First-principles data

clean W(110) vs. a-Si3N4, σ(NH2) = 4.3 nm⁻², σ(NH) = 4.3 nm⁻², initial uptake of MoCl5 after the inhibitor 3-hexyne (100 Pa; a layer with a one-molecule gap in each cell wherever it stays), partial pressure of the precursor: 10 Pa by transition-state theory on rev-vdW-DF2//r2SCAN+rVV10 (no better than guessing on published processes) (remark: this method missed its lab check on sticking probabilities; first steps on ideal surfaces, not a film's selectivity; one patch of a glass that a learned potential made; the slab has a lower form; this approach missed its lab check on selectivity; uptake on Si3N4 may be too high; uptake on W(110) may be too high) => log10 of the uptake rate on W(110) over that on Si3N4 (250 °C) 0.0, log10 of the uptake rate on W(110) over that on Si3N4 (400 °C) 0.5